Simulation summary

Crystal & Symmetry & System & Theory & Result \\
\hline
indium sesquitelluride & Cc & - & r2SCAN+rVV10 and r2SCAN & elastic modulus c46 0.0 GPa \\
Y3In3TiS8 & R-3m & at 300 K & r2SCAN+rVV10 & phononic part of the thermal conductivity for heat flow along the crystallographic a axis 0.93 W/(m K); lattice contribution to the b-axis thermal conductivity 0.93 W/(m K); LTC along the c-axis 0.37 W/(m K) \\